Simulation summary

formula  symmetry  theory  result
Rb$_3$Cr(OH)$_6$  R$\bar{3}$c  HSE06  ε$_{inf}$ 2.51; refractive index n 1.58; birefringence δ 0.034; sub-gap reflectivity R 0.051; electronic dipole polarizability 16.2 Å³ per formula unit
La3BiO4Se3  Amm2  r²SCAN  ε$_{inf}$ 7.77; ionic dielectric constant 42.2; refractive index n 2.79; birefringence δ 0.983; sub-gap reflectivity R 0.223; electronic dipole polarizability 37.9 Å³ per formula unit
Bi(SO$_4$)F  C2/m  r²SCAN  ε$_{inf}$ 3.17; ionic dielectric constant 12.2; refractive index n 1.78; birefringence δ 0.055; sub-gap reflectivity R 0.079; electronic dipole polarizability 10.3 Å³ per formula unit
BaNb$_2$O$_6$  Pmma  HSE06  ε$_{inf}$ 4.84; refractive index n 2.20; birefringence δ 0.268; sub-gap reflectivity R 0.141; electronic dipole polarizability 17.0 Å³ per formula unit